Calculations on a (001) superlattice of perovskite BaTiO3 and BaZrO3 (3 and 1 cation planes in turn, stress-free, space group Pmc21, pseudocubic axes a ≤ b, single domain at 0 K and fixed strain) with LDA (remark: the same calculation in r2SCAN+rVV10 missed its lab check; the cell is polar, so this may be a frozen ferroelectric's response) yield an average total (electronic + ionic) dielectric constant of 55.9, an out-of-plane static dielectric constant of 97.2, a static dielectric constant along a of 35.3, a static κ along the b axis of 35.3 and a zero-frequency relative permittivity for E ∥ c of 97.2. Calculations on polar Pca2₁ ZrO<sub>2</sub> containing Ca on 6.25% of cation sites together with compensating O-site vacancies on 3.12% of O sites ((001)-oriented film at +2% biaxial strain, single Zr<sub>30</sub>Ca<sub>2</sub>O<sub>62</sub> special quasirandom structure) with PBEsol (remark: not checked against measurements; the polar phase is strongly distorted; linear only in small fields) yield an average clamped static dielectric constant of 41.1, an ε<sub>⊥</sub> (static, normal to the film plane, fixed strain) of 56.8, a κ along the long axis a (static, fixed strain) of 26.1, a clamped static relative permittivity along b of 40.4 and an ε<sub>c</sub> at fixed strain (static, polar axis) of 56.8. Calculations on layered perovskite Sr<sub>4</sub>Ti<sub>3</sub>O<sub>10</sub> (Ruddlesden-Popper type) with Sn occupying 2 of the Ti sites in every 2 formula units (lowest-energy arrangement found, stress-free, space group P21/c, axes of the ideal Ruddlesden-Popper cell with a ≤ b, single domain at 0 K, clamped strain) with PBEsol (remark: the same calculation in r2SCAN+rVV10 missed its lab check; the Ruddlesden-Popper cell can't hold tilts that may lower it; functionals give different space groups) yield an average total (electronic + ionic) dielectric constant of 93.0, a static dielectric constant along a of 128, a static κ along the b axis of 128 and a zero-frequency relative permittivity for E ∥ c of 22.3. With LDA, we obtain for Zn/La co-doped BaTiO<sub>3</sub> perovskite (1 Zn replacing Ti and 2 La replacing Ba per 8 f.u.) (lowest-energy config. found, zero-stress cell, s.g. Cm, pc axes a ≤ b ≤ c, monodomain, const. strain, 0 K) (remark: the same calculation in r2SCAN+rVV10 missed its lab check; a very soft mode makes the permittivity uncertain along one axis; the cell is polar, so this may be a frozen ferroelectric's response) an average total (electronic + ionic) dielectric constant of 229, a static dielectric constant along a of 560, a static κ along the b axis of 65.6 and a zero-frequency relative permittivity for E ∥ c of 65.6. Calculations on HfO<sub>2</sub> in the tetragonal P42/nmc structure with Se substituted on 3.12% of the anion sites (Hf<sub>32</sub>O<sub>62</sub>Se<sub>2</sub> supercell, zero stress) with r²SCAN+rVV10 (remark: this method missed its lab check; the tetragonal cell is distorted, and is tetragonal only on average) yield an average clamped static dielectric constant of 33.1, a lowest eigenvalue of the clamped static dielectric tensor of 19.9, an intermediate principal value of the clamped static dielectric tensor of 36.1 and a largest principal static dielectric constant at fixed strain of 43.3. Calculations on baddeleyite-type HfO<sub>2</sub> (P21/c) containing compensating V_O on 3.12% of the O sublattice and 12.5% La (cation basis) that fills in turn neighboring cation planes whose normal is the polar phase's b axis (Hf<sub>28</sub>La<sub>4</sub>O<sub>62</sub> supercell, zero stress) with r²SCAN+rVV10 yield an average clamped static dielectric constant of 19.4, a lowest eigenvalue of the clamped static dielectric tensor of 16.7, an intermediate principal value of the clamped static dielectric tensor of 19.8 and a largest principal static dielectric constant at fixed strain of 21.5. Calculations on a periodically repeated stack of (100)-oriented TiO<sub>2</sub> and SnO<sub>2</sub> layers on a common anatase lattice (2 and 1 cation planes in turn, stress-free, space group Imma, the ideal anatase cell's axes, single domain at 0 K and fixed strain) with LDA (remark: the same calculation in r2SCAN+rVV10 missed its lab check) yield an average total (electronic + ionic) dielectric constant of 34.0, an out-of-plane static dielectric constant of 33.7, a static dielectric constant along a of 33.7, a static κ along the b axis of 48.6 and a zero-frequency relative permittivity for E ∥ c of 19.6. Calculations on vacancy-compensated Ba-doped HfO<sub>2</sub> (monoclinic, P21/c) with 6.25% Ba on cation sites and 3.12% vacancies on O sites (lattice-matched to the polar phase's (111) plane under 0% biaxial strain, own minimum-energy orientation, cation disorder from a single Hf<sub>30</sub>Ba<sub>2</sub>O<sub>62</sub> SQS) with PBEsol (remark: not checked against measurements; the monoclinic phase is strongly distorted) yield an average clamped static dielectric constant of 25.7, a strain-clamped static permittivity along the film normal, long axis at ~55° and twofold axis at ~55° to the normal, normal within its acute angle of 21.0, an ε<sub>∞</sub> (mean) of 4.88, a lowest eigenvalue of the clamped static dielectric tensor of 17.1, an intermediate principal value of the clamped static dielectric tensor of 22.4 and a largest principal static dielectric constant at fixed strain of 37.5. Calculations on m-phase Hf<sub>0.5</sub>Zr<sub>0.5</sub>O<sub>2</sub> (P21/c) containing aluminum at 12.5% and molybdenum at 6.25% of all cations (0 GPa, Hf<sub>13</sub>Zr<sub>13</sub>Al<sub>4</sub>Mo<sub>2</sub>O<sub>64</sub> quasirandom supercell, single configuration) with LDA yield an average clamped static dielectric constant of 21.5, a lowest eigenvalue of the clamped static dielectric tensor of 15.8, an intermediate principal value of the clamped static dielectric tensor of 20.4 and a largest principal static dielectric constant at fixed strain of 28.3. With LDA, we obtain for vacancy-compensated Be-doped HfO<sub>2</sub> (monoclinic, P21/c) with 3.12% Be on cation sites and 1.56% vacancies on O sites (lattice-matched to the polar phase's (111) plane under -2% biaxial strain, own minimum-energy orientation, cation disorder from a single Hf<sub>31</sub>BeO<sub>63</sub> SQS) (remark: not checked against measurements; the monoclinic phase is strongly distorted) an average clamped static dielectric constant of 20.0, a strain-clamped static permittivity along the film normal, long axis at ~55° and twofold axis at ~55° to the normal, normal within its acute angle of 20.2, an ε<sub>∞</sub> (mean) of 4.92, a lowest eigenvalue of the clamped static dielectric tensor of 15.3, an intermediate principal value of the clamped static dielectric tensor of 19.8 and a largest principal static dielectric constant at fixed strain of 24.8. With r²SCAN+rVV10, we obtain for lanthanum- and chlorine-doped tetragonal ZrO<sub>2</sub> (space group P42/nmc) with La on 6.25% of the cation sites and Cl on 3.12% of the anion sites (0 GPa, Zr<sub>30</sub>La<sub>2</sub>O<sub>62</sub>Cl<sub>2</sub> quasirandom supercell, single configuration) (remark: this method missed its lab check; the tetragonal cell is distorted, and is tetragonal only on average) an average clamped static dielectric constant of 32.4, a lowest eigenvalue of the clamped static dielectric tensor of 23.3, an intermediate principal value of the clamped static dielectric tensor of 31.4 and a largest principal static dielectric constant at fixed strain of 42.3. Calculations on polar Pca2₁ HfO<sub>2</sub> containing Y on 12.5% of cation sites together with compensating O-site vacancies on 3.12% of O sites ((111)-oriented film at -2% biaxial strain, single Hf<sub>28</sub>Y<sub>4</sub>O<sub>62</sub> special quasirandom structure) with r²SCAN+rVV10 (remark: not checked against measurements) yield an average clamped static dielectric constant of 20.8, an ε<sub>⊥</sub> (static, normal to the film plane, fixed strain) of 21.7, an ε<sub>∞</sub> (mean) of 4.60, a κ along the long axis a (static, fixed strain) of 18.5, a clamped static relative permittivity along b of 21.4 and an ε<sub>c</sub> at fixed strain (static, polar axis) of 22.4. With r²SCAN+rVV10, we obtain for Ho-doped tetragonal (P42/nmc) Hf<sub>0.5</sub>Zr<sub>0.5</sub>O<sub>2</sub> with Ho on 18.8% of cation sites and compensating vacancies on 4.69% of O sites (0 GPa, Hf<sub>13</sub>Zr<sub>13</sub>Ho<sub>6</sub>O<sub>61</sub> quasirandom supercell, single configuration) (remark: this method missed its lab check; the tetragonal cell is distorted, and is tetragonal only on average; nearer to cubic than to tetragonal) an average clamped static dielectric constant of 29.0, a lowest eigenvalue of the clamped static dielectric tensor of 26.1, an intermediate principal value of the clamped static dielectric tensor of 26.7 and a largest principal static dielectric constant at fixed strain of 34.4. With PBEsol, we obtain for an anatase cell of 16 TiO<sub>2</sub> units with 4 of its Ti sites occupied by P and 1 left vacant (most stable of the configurations tested, unstressed P1 structure, axes as in ideal anatase with a ≤ b, single-domain constant-strain values at 0 K) (remark: the same calculation in r2SCAN+rVV10 missed its lab check) an average total (electronic + ionic) dielectric constant of 22.4, a static dielectric constant along a of 35.2, a static κ along the b axis of 17.4 and a zero-frequency relative permittivity for E ∥ c of 14.6. Calculations on Na/Ta co-doped BaTiO<sub>3</sub> perovskite (4 Na replacing Ba and 4 Ta replacing Ti per 8 f.u.) (single special quasirandom structure, zero stress, SG Cc, pseudocubic a ≤ b ≤ c, monodomain, 0 K, clamped) with LDA (remark: the same calculation in r2SCAN+rVV10 missed its lab check; a very soft mode makes the permittivity uncertain along one axis; the cell is polar, so this may be a frozen ferroelectric's response) yield an average total (electronic + ionic) dielectric constant of 105, a static dielectric constant along a of 123, a static κ along the b axis of 96.0 and a zero-frequency relative permittivity for E ∥ c of 96.0. Calculations on tetragonal (P42/nmc) ZrO2 with Nd on 6.25% of the cation sites and compensating vacancies on 1.56% of the O sites (clamped to the polar phase's (111) plane at -2% biaxial strain, in its own lowest orientation, one quasi-random Zr30Nd2O63 cell) with PBEsol (remark: the same calculation in r2SCAN+rVV10 missed its lab check; the tetragonal cell is distorted, and is tetragonal only on average) yield an average clamped static dielectric constant of 49.8, a static permittivity normal to the film at fixed strain, with its fourfold axis at about 55° to the film's normal of 72.2, a lowest eigenvalue of the clamped static dielectric tensor of 26.2, an intermediate principal value of the clamped static dielectric tensor of 34.3 and a largest principal static dielectric constant at fixed strain of 88.7. With HSE06, we obtain for tetragonal (P42/nmc) HfO<sub>2</sub> with N on 1.56% and H on 1.56% of the anion sites (Hf<sub>32</sub>O<sub>62</sub>NH supercell, zero stress) (remark: the same calculation in r2SCAN+rVV10 missed its lab check; functionals disagree widely) an average clamped static dielectric constant of 90.0, a lowest eigenvalue of the clamped static dielectric tensor of 17.7, an intermediate principal value of the clamped static dielectric tensor of 114.4 and a largest principal static dielectric constant at fixed strain of 138.0. Calculations on Hf<sub>0.5</sub>Zr<sub>0.5</sub>O<sub>2</sub>:N in the monoclinic P21/c phase, N on 3.12% of the anion sublattice, compensating V_O on 1.56% of sites (lattice-matched to the polar phase's (111) plane under +2% biaxial strain, own minimum-energy orientation, cation disorder from a single Hf<sub>16</sub>Zr<sub>16</sub>O<sub>61</sub>N<sub>2</sub> SQS) with LDA (remark: not checked against measurements) yield an average clamped static dielectric constant of 19.5, a strain-clamped static relative permittivity normal to the film, long axis at about 55° and twofold axis at about 55° to the normal, which lies in the obtuse angle of 20.2, an ε<sub>∞</sub> (mean) of 5.38, a lowest eigenvalue of the clamped static dielectric tensor of 16.8, an intermediate principal value of the clamped static dielectric tensor of 20.6 and a largest principal static dielectric constant at fixed strain of 21.2. Calculations on (Ga_Mg)_2(Li_Mg)_2 in rock-salt MgO, 16-f.u. cell (lowest-energy arrangement found, stress-free relaxation, SG P4/mmm, pseudocubic axes chosen so a ≤ b ≤ c, single domain at 0 K with strain fixed) with LDA (remark: the same calculation in r2SCAN+rVV10 missed its lab check; r2SCAN+rVV10 misses the rise in permittivity seen in real (Be,Mg)O films) yield an average total (electronic + ionic) dielectric constant of 11.8, a static dielectric constant along a of 12.9, a static κ along the b axis of 11.2 and a zero-frequency relative permittivity for E ∥ c of 11.2. Calculations on lanthanum and chlorine co-doped monoclinic Hf<sub>0.5</sub>Zr<sub>0.5</sub>O<sub>2</sub> (P21/c) with cation-site and anion-site dopant fractions of 6.25% and 3.12% respectively (0 GPa, Hf<sub>15</sub>Zr<sub>15</sub>La<sub>2</sub>O<sub>62</sub>Cl<sub>2</sub> quasirandom supercell, single configuration) with LDA yield an average clamped static dielectric constant of 19.4, a lowest eigenvalue of the clamped static dielectric tensor of 16.4, an intermediate principal value of the clamped static dielectric tensor of 20.2 and a largest principal static dielectric constant at fixed strain of 21.6. Calculations on perovskite SrZrO3 with 1 Al for Zr and 1 Ta for Zr in 8 formula units (lowest arrangement found, stress-free, space group P-1, pseudocubic axes a ≤ b ≤ c, single domain at 0 K and fixed strain) with r²SCAN+rVV10 with PBEsol's Born charges and ε∞ (remark: this method missed its lab check) yield an average total (electronic + ionic) dielectric constant of 43.1, a static dielectric constant along a of 39.0, a static κ along the b axis of 42.5 and a zero-frequency relative permittivity for E ∥ c of 47.9. Calculations on m-phase HfO<sub>2</sub> (P21/c) containing gallium at 9.38% and vanadium at 9.38% of all cations (0 GPa, Hf<sub>26</sub>Ga<sub>3</sub>V<sub>3</sub>O<sub>64</sub> quasirandom supercell, single configuration) with PBEsol yield an average clamped static dielectric constant of 21.7, a lowest eigenvalue of the clamped static dielectric tensor of 16.8, an intermediate principal value of the clamped static dielectric tensor of 23.0 and a largest principal static dielectric constant at fixed strain of 25.4.